First-principles data

According to PET-OMat-S (machine-learned potential), the (11-20) surface of Ba6IrPt (R-3) (11.4 Å film) has a surface energy of 0.3 J/m2. According to HSE06+D3(BJ), a bismuth dopant on a tellurium site (Bi_Te) in MoSTe (Pnma) (sublattice concentration 1/8) has a calculated widest gap near the Fermi level of 0.354 eV and a calculated gap between filled and empty levels of 0.000 eV. At the r²SCAN level, a gallium dopant on a silicon site (Ga_Si) (site 1 of 2) in TaSiC2 (Cm) (sublattice concentration 1/12) shows a density of states within about 0.4 eV of the Fermi level of 0.290 states/eV per atom. At the DFT-LDA level, V2IrTe6(100) (C2/m) (d_slab = 9.6 Å) shows a magnetic moment of 0.3 μB/atom.